[GLLB-SC] orthorhombic ClISn (space group #62): computed largest spacing between adjacent energy levels near the Fermi level = 3.881 eV, computed HOMO-LUMO energy gap ΔEHL = 3.881 eV
[vdW-DF-C09] Ba4Se3Te (space group I4/mmm): atomic volume = 37.1 A^3/atom